Calculations on the reaction of aqueous [YF$_2$(H$_2$O)$_6$]⁺ with F⁻ yielding dissolved [YF$_3$(H$_2$O)$_4$] plus 2 H$_2$O with ωB97M-V/SMD//B3LYP-D4 with 12 explicit outer waters (remark: this method missed its lab check; the method's mean absolute error on like measurements is 1.8 log units) yield a log10 of the binding constant at 25 °C of 1.3 and a standard Gibbs energy of reaction at 25 °C of -7.4 kJ/mol.
With LC-ωPBE-D3(BJ)/SMD//B3LYP-D4 with no outer waters, we obtain for the aqueous equilibrium [Ag(NH2OH)(H2O)3]⁺ + NH2OH ⇌ [Ag(NH2OH)2(H2O)]⁺ + 2 H2O (ligand, in any protonation state: hydroxylamine) (remark: the same calculation in ωB97M-V/SMD missed its lab check; the method's mean absolute error on like measurements is 8.8 log units) a log10 of the binding constant at 25 °C of 4.5.
Calculations on the complex formation equilibrium C$_3$H$_4$N$_2$ + [Co(C$_3$H$_4$N$_2$)(H$_2$O)$_5$]²⁺ ⇌ [Co(C$_3$H$_4$N$_2$)$_2$(H$_2$O)$_4$]²⁺ + H$_2$O in aqueous medium (ligand, in any protonation state: imidazole) with PBE0-D3(BJ)/SMD//B3LYP-D4 with 12 explicit outer waters (remark: the same calculation in ωB97M-V/SMD missed its lab check; the method's mean absolute error on like measurements is 2.2 log units) yield a log10 of the binding constant at 25 °C of 1.9.
Calculations on the aqueous equilibrium [Ag(H2O)5]⁺ + C3H2O4²⁻ ⇌ [Ag(C3H2O4)(H2O)2]⁻ + 3 H2O (ligand, in any protonation state: malonate) with ωB97M-V/SMD//B3LYP-D4 with no outer waters (remark: this method missed its lab check; the method's mean absolute error on like measurements is 8.1 log units; a structure keeps a stray imaginary mode) yield a log10 of the binding constant at 25 °C of 6.8 and a standard Gibbs energy of reaction at 25 °C of -39.1 kJ/mol.
With ωB97M-V/C-PCM//B3LYP-D4 with no outer waters, we obtain for the aqueous equilibrium [Co(H2O)6]²⁺ + SO3²⁻ ⇌ [Co(SO3)(H2O)5] + H2O (ligand, in any protonation state: sulfite) (remark: the same calculation in ωB97M-V/SMD missed its lab check) a log10 of the binding constant at 25 °C of 22.0.
Calculations on HO$_2$⁻ binding to [Ce(HO$_2$)$_2$(H$_2$O)$_5$]⁺ in water to give [Ce(HO$_2$)$_3$(H$_2$O)$_3$] with release of 2 H$_2$O (ligand, in any protonation state: peroxide) with PBE0-D3(BJ)/SMD//B3LYP-D4 with 12 explicit outer waters (remark: the same calculation in ωB97M-V/SMD missed its lab check; the method's mean absolute error on like measurements is 2.2 log units) yield a log10 of the binding constant at 25 °C of 5.4.
With r2SCAN-D4/SMD//B3LYP-D4 with 12 explicit outer waters, we obtain for the aqueous equilibrium [Al(H2O)6]³⁺ + NO2⁻ ⇌ [Al(NO2)(H2O)5]²⁺ + H2O (ligand, in any protonation state: nitrite) (remark: the same calculation in ωB97M-V/SMD missed its lab check; the method's mean absolute error on like measurements is 1.9 log units) a log10 of the binding constant at 25 °C of 1.9.
With LC-ωPBE-D3(BJ)/SMD//B3LYP-D4 with no outer waters, we obtain for the aqueous equilibrium [Ru(H2O)6]³⁺ + H2PO4⁻ ⇌ [Ru(H2PO4)(H2O)5]²⁺ + H2O (ligand, in any protonation state: phosphate) (remark: the same calculation in ωB97M-V/SMD missed its lab check; the method's mean absolute error on like measurements is 8.8 log units) a log10 of the binding constant at 25 °C of 11.4.